Simulation summary

[DFT-PBE] stishovite (SiO2) (P42/mnm), (001) surface, 8.1 Å film (remark: doubtful: it includes the strain energy of another functional's geometry): surface energy σ = 2.45 J m⁻² [expt.: SiO2 (phase not stated): mean surface energy = 0.287 J/m²]
[PBE+D3(BJ)] GaAl3PAs3 (R3m), (11-20) surface, 6.0 Å film (remark: doubtful: it includes the strain energy of another functional's geometry): surface energy σ = 1.03 J m⁻²
[DFT-PBEsol] orthorhombic PdSeS (Pca2_1), (010) surface, 17.1 Å thick film: surface energy σ = 0.58 J m⁻²
[r2SCAN+rVV10] monoclinic Ga3AlN3P (Cm), (010) surface, 6.7 Å thick film: surface energy σ = 1.11 J m⁻²
[DFT-PBE] trigonal ordered W0.5Mo0.5N (P3m1), (11-20) surface, 4.2 Å thick film (remark: doubtful: it includes the strain energy of another functional's geometry): surface energy σ = 2.50 J m⁻²
[AM05] pyrite-type palladium diantimonide, (001) surface, 9.7 Å thick film (remark: doubtful: it includes the strain energy of another functional's geometry): surface energy σ = 0.65 J m⁻²
[DFT-PBE] trigonal SrZn2N2 (P-3m1), (11-20) surface, 5.4 Å thick film: surface energy σ = 1.05 J m⁻²
[DFT-r2SCAN] trigonal K2PtC2 (P-3m1), (11-20) surface, 5.2 Å thick film: surface energy σ = 0.32 J m⁻²
[DFT (LDA)] AlNbO4 (Pnc2), (010) surface, 11.5 Å film (remark: doubtful: it includes the strain energy of another functional's geometry): surface energy σ = 2.28 J m⁻²
[RPBE] cubic TiCo2Hg (Fm-3m), (110) surface, 4.3 Å thick film (remark: doubtful: it includes the strain energy of another functional's geometry): surface energy σ = 1.67 J m⁻²
[DFT-PBE] B2 nickel monoaluminide, (110) surface, 8.2 Å thick film: surface energy σ = 1.58 J m⁻²
[DFT-PBEsol] orthorhombic nickel monogermanide, (010) surface, 3.5 Å thick film (remark: doubtful: it includes the strain energy of another functional's geometry): surface energy σ = 1.50 J m⁻²
[PET-OMat-S (machine-learned potential)] orthorhombic WTiIr2O8 (Immm), (010) surface, 9.7 Å thick film: surface energy σ = 1.20 J m⁻²
[EAM (force field)] orthorhombic ordered TaW0.5Mo1.5 (Amm2), (010) surface, 4.6 Å thick film: surface energy σ = 2.19 J m⁻²
[DFT (LDA)] rhombohedral rhodium sesquioxide (R-3c), (0001) surface, 9.3 Å thick film: surface energy σ = 1.94 J m⁻²
[DFT (LDA)] monoclinic FeNiB2 (P2_1/m), (010) surface, 9.1 Å thick film (remark: doubtful: it includes the strain energy of another functional's geometry): surface energy σ = 3.57 J m⁻²